Calculated properties

Compound & Symmetry & Case & Theory & Remark & Result \\
\hline
In2TeO3 & Pma2 & - & rev-vdW-DF2 & - & density of states within about 0.4 eV of the Fermi level 0.048 states/eV per atom \\
Pd$_{4}$AuAgSn$_{4}$ & Pm, #6 & - & LDA & - & density of states within about 0.2 eV of the Fermi level 0.340 states/eV per atom \\
β-tridymite SiO$_{2}$ & P6$_{3}$/mmc, #194 & - & mBJ & doubtful & hole mass (harmonic mean over directions) 1.944 m_e \\
NbReS3Te & P3m1 & - & r2SCAN+rVV10 & - & density of states within about 0.2 eV of the Fermi level 0.581 states/eV per atom \\
Mg$_{4}$SnSiO$_{8}$ & P3m1, #156 & - & revTPSS & - & volume 11.4 Å³ per atom \\
tetragonal BaO2 & I4/mmm & +1.6% biaxial strain in the (100) plane & PBE0@PBE & - & theoretical smallest direct gap 4.675 eV \\
HfWO4 & Pc & at 7.5 GPa & PBEsol & - & volume 10.5 Å³ per atom \\
Pb$_{2}$BiNbO$_{6}$ & Pmm2, #25 & at a pressure of 6 GPa & rev-vdW-DF2 & - & volume 15.5 Å³ per atom \\